Simulation summary

Al2B2PAs3 in Cm by r²SCAN => Al–neighbour distance averaged over the 4 closest atoms 2.376 Å
InAl3O6 in Cm by HSE06 => Al–neighbour distance averaged over the 4 closest atoms 1.826 Å
Li2Al2SeS3 in C2 by r²SCAN => Al–neighbour distance averaged over the 4 closest atoms 2.293 Å
In3Al3P5Bi in Cm by r²SCAN => Al–neighbour distance averaged over the 4 closest atoms 2.473 Å
Cd3Al2GaSb3Te3 in Cm by HSE06 => Al–neighbour distance averaged over the 4 closest atoms 2.689 Å, Ga–neighbour distance averaged over the 4 closest atoms 2.689 Å
In2AlGaSe6 in P1 by r²SCAN => Al–neighbour distance averaged over the 4 closest atoms 2.415 Å